DFT results

GFN1-xTB (tight binding) run on Ge7C (space group P-43m), (001)-plane biaxial strain: +3%, cell clamped out of plane finished: density of states N(E) averaged over approximately E_F ± 0.2 eV = 0.103 states/eV per atom, E_strained − E_unstrained = 21.24 meV per atom, avg. in-plane stress (+ = tension) = 4.964 GPa
PBEsol run on MgSn3S4 (space group R-3m) finished: density of states N(E) averaged over approximately E_F ± 0.2 eV = 0.029 states/eV per atom
PBE run on Sr2IrVO6 (space group I4/m), under biaxial strain of +1% in the (110) plane finished: volume per atom = 12 Å³ per atom
GLLB-SC run on ordered Ge0.25Si0.75O2 (space group Cmmm), (001)-plane biaxial strain: +3%, cell clamped out of plane finished: harmonic mean of the directional hole effective masses = 1.691 m0
PBEsol run on GeInSbTe4, two-dimensional (2D) nanosheet finished: average nearest-neighbor distance ⟨d_NN⟩ = 2.908 Å, separation of the outermost nuclei along the surface normal = 10.64 Å, a = 4.191 Å, ⟨d⟩ from the In site to its 6 NNs = 2.980 Å
PBEsol run on WS3 (space group P4/nmm) finished: volume per atom = 29 Å³ per atom
PBE run on CuSe (space group P4/nmm) finished: density of states N(E) averaged over approximately E_F ± 0.2 eV = 0.684 states/eV per atom, mean Fermi velocity ⟨v_F⟩ = 4.665 10⁵ m/s
PBE+U run on Na2CoMo2O8 (space group P-1) finished: maximum local spin moment = 2.720 μB
LDA run on ordered Ta0.5Nb0.5P (space group Pc), under biaxial strain of +1.5% in the (001) plane finished: volume per atom = 16 Å³ per atom
r2SCAN run on Mn3PtNi2Sb3 (space group P3m1) (remark: doubtful: it includes the strain energy of another functional's geometry) finished: formation energy = -0.4 eV per atom
PET-MAD-S 1.6 (machine-learned potential) run on GaAlP2 (space group P3m1), on the lattice of GaAlAs2 finished: bulk modulus = 51 GPa
PBE run on In2CO (space group R-3m), -0.8% uniaxial strain along [0001] finished: a = 3.434 Å, c-axis length = 16.40 Å, calculated density = 7.666 g/cc, average nearest-neighbor distance ⟨d_NN⟩ = 2.379 Å, shortest O–neighbor distance in the first coordination shell = 2.471 Å, longest O bond length in the first coordination shell = 2.471 Å